DFT results

compound & system & functional & remark & e²qQ/h for ⁶⁹Ga [MHz] & integrated spin magnetization in the atom's Voronoi volume [electrons] \\
\hline
α-GaN & gallium-site calcium next to gallium-site cadmium (CaGa–CdGa), charge +1, spin 3/2, about C1 symmetry, nucleus: Ga with 4 N at 1.92 to 1.96 Å, 1.96 Å from the atom with the most spin, the lower in isotropic coupling's size of 2 such & r²SCAN on HSE06 geometries & a state with opposed spins is lower; the ground state is unsure & 17.8 & -0.007 \\